Calculated properties

reaction Ru(hfac)2(CO)2* → Ru(hfac)2(CO)* + CO* on Ru(0001) precovered with 13.2 Al per nm², 1.59 nm² cell, hfac: hexafluoroacetylacetonate by RPBE//rev-vdW-DF2 (remark: the surface itself rearranges; an adsorbed state may be short-lived; the search may have missed a lower arrangement of the layer) -> activation barrier from the adsorbed reactant 0.40 eV
the reaction CH2CH* → C2H2* + H* on Rh(100) by r²SCAN+rVV10//rev-vdW-DF2 (remark: the same calculation in rev-vdW-DF2 missed its lab check) -> activation barrier from the adsorbed reactant 0.09 eV